Calculated properties

Gd2MoO4N [C2/m]; PBE; maximum on-site magnetic moment 6.79 μB; magnetisation μ$_{0M}$ 0.00 T; energy of the lowest non-ferromagnetic order relative to the ferromagnetic state -6.4 meV per magnetic atom
Th2VN3 [Immm]; r²SCAN; maximum on-site magnetic moment 1.25 μB; magnetisation μ$_{0M}$ 0.00 T; absolute spin polarisation at the Fermi level 0.0 %; energy of the lowest non-ferromagnetic order relative to the ferromagnetic state -84 meV per magnetic atom
Mn1 O16 Sb2 Ti5 [Pmmm, No. 47]; r²SCAN+U; maximum on-site magnetic moment 4.02 μB; magnetisation μ$_{0M}$ 0.00 T; energy of the lowest non-ferromagnetic order relative to the ferromagnetic state -6 meV per magnetic atom
Fe1 Ga12 Y4 [Im$\bar{3}$m, No. 229]; PBE; maximum on-site magnetic moment 1.54 μB; magnetisation μ$_{0M}$ 0.05 T; absolute spin polarisation at the Fermi level 33 %; energy of the lowest non-ferromagnetic order relative to the ferromagnetic state 22 meV per magnetic atom